Computed values

We ran r²SCAN ΔSCF on r²SCAN+rVV10 geometries on a surface Hf atom (bonded to 5 O and N, and to O of the adsorbate; 1.2 Å below the adsorbate-free surface's top heavy atom) beside intact adsorbed iPrOH on aminated monoclinic HfO2(001), with 3.8 bridging NH2 and 3.8 bridging OH per nm² (coverage 0.95 per nm²) (remark: its lab check passed, but had no case like this; the surface is metastable, as it has a lower form; less sure for a transition metal in a compound) and found that its Hf 4f7/2 BE shift from the substrate signal is -0.15 eV, its Hf 4f7/2 CLS in the initial-state approximation, relative to the substrate peak is -0.29 eV and its final-state term of ΔEB(Hf 4f7/2) relative to the substrate peak is 0.14 eV.